Cs2Pd2Au (space group R-3m) | r2SCAN+rVV10 | volume-normalized absorption cross section of a small nanosphere in water (400–700 nm): 38 μm²/μm³ | volume-normalized absorption cross section of a small nanosphere in water (700–1350 nm): 12 μm²/μm³
AlB2-type ErSi2 | DFT-r2SCAN | ρλ product along the least favorable axis: 11.8 ×10⁻¹⁶ Ω m²
Yb2Cu2O5 (space group Pna2_1) | DFT-HSE06 | calculated bandgap: 3.5 eV
VFeCoIr (space group Pmmm) | DFT-r2SCAN | saturation magnetisation μ_0M_s: 0.64 T | spin polarization at EF: -77 %
K4IrO4 (space group C2/m) | DFT-r2SCAN | electron band mass: 21.00 m₀
LiBiSn2Se4 (space group P2/m) | r2SCAN+rVV10 | Bi 6s PDOS at EF (states/eV/Bi atom): 0.00 | Bi 6p PDOS at EF (states/eV/Bi atom): 0.017 | Sn 5s PDOS at EF (states/eV/Sn atom): 0.028 | Sn 5p PDOS at EF (states/eV/Sn atom): 0.006 | Se 4p PDOS at EF (states/eV/Se atom): 0.036
SrLa2MgN (space group P4/mmm) | r2SCAN+rVV10 | La 5d orbital occupancy per atom: 2.2 | centre of gravity of the occupied La 5d states with respect to the Fermi energy: -1.34 eV | La 4f orbital occupancy per atom: 0.2 | centre of gravity of the occupied La 4f states with respect to the Fermi energy: -1.69 eV | N 2p orbital occupancy per atom: 4.1 | centre of gravity of the occupied N 2p states with respect to the Fermi energy: -2.64 eV
ScTaSn (space group P4/nmm) | DFT-r2SCAN | CIELAB lightness: 77 | CIELAB red-green coordinate a*: 3 | yellowness (b*): 0.00 | C* (CIELAB color): 3